Computed values

Compound  Case  Theory  Remark  Integrated IR absorption intensity per cell, polarised along the surface normal [km/mol]
hydroxylated α-cristobalite SiO₂(101) (single silanols, 4.9 OH/nm²)  band of the antisymmetric C-H stretch of CH3 bonded to N (the higher in wavenumber of 2 such; 6 modes per cell) at the reacting site after the step O-H* + SiMe2(NMe2)2 → O-SiMe(NMe2)2* + CH4, 1.6 nm² cell  DFT (PBEsol)  not checked against measurements; the product may have lower forms  19
otherwise H-passivated (110) surface of Si  band of the rock of SiH3 bonded to Ge (2 modes per cell) at the reacting site before the step SiH3* → SiH* + H2(g) (at two bonded surface atoms (Ge-SiH3 and Ge-H)), 1.3 nm² cell  r²SCAN+rVV10  not checked against measurements; this method's intensities are noisy on Si and Ge, and weak ones by twofold or more  2.2